| Formula | System | Method | Remark | Hill bulk modulus [GPa] | Hill shear modulus [GPa] |
|---|---|---|---|---|---|
| monoclinic (P21/c) ZrO2 with Sc on 6.25% of the cation sites and Cl on 3.12% of the anion sites | stress-free, one quasi-random Zr30Sc2O62Cl2 cell | r²SCAN+rVV10 | not checked against measurements | 169 | 94 |
| Hf0.5Zr0.5O2 with the monoclinic P21/c structure and dual cation substitution by Ba (3.12%) and Ta (6.25%) | fully relaxed Zr15Hf14Ta2BaO64 supercell, one special quasi-random structure | r²SCAN+rVV10 | not checked against measurements | 170 | 94 |
| tetragonal (P42/nmc) Hf0.5Zr0.5O2 with Al on 12.5% of the cation sites and Mo on 6.25% of the cation sites | stress-free, one quasi-random Hf13Zr13Al4Mo2O64 cell | r²SCAN+rVV10 | not checked against measurements; the tetragonal cell is distorted, and is tetragonal only on average | 181 | 65 |
| polar Pca2₁ phase of HfO2 with 6.25 cat.% Ag and compensating vacancies on 4.69% of O sites | fully relaxed Hf30Ag2O61 supercell, one special quasi-random structure | r²SCAN+rVV10 | not checked against measurements; uncertain, as one strain is very soft | 206 | 85 |
| polar orthorhombic (Pca21) Hf0.5Zr0.5O2 with Sc on 3.12% of the cation sites and F on 1.56% of the anion sites | stress-free, one quasi-random Zr16Hf15ScO63F cell | DFT (LDA) | not checked against measurements | 230 | 114 |
| polar orthorhombic (Pca21) ZrO2 with Sr on 6.25% of the cation sites and Ta on 12.5% of the cation sites | stress-free, one quasi-random Zr26Ta4Sr2O64 cell | r²SCAN+rVV10 | not checked against measurements | 195 | 95 |
| magnesium and tantalum co-doped tetragonal-phase Hf0.5Zr0.5O2 (P42/nmc), at 6.25% and 12.5% of cation sites, respectively | fully relaxed Hf13Zr13Ta4Mg2O64 supercell, one special quasi-random structure | r²SCAN+rVV10 | not checked against measurements; the tetragonal cell is distorted, and is tetragonal only on average | 202 | 65 |
| polar orthorhombic Hf0.25Zr0.75O2 (space group 29) with a cation-site Ti fraction of 6.25% | fully relaxed Zr23Hf7Ti2O64 supercell, one special quasi-random structure | hybrid DFT (HSE06) | not checked against measurements | 178 | 102 |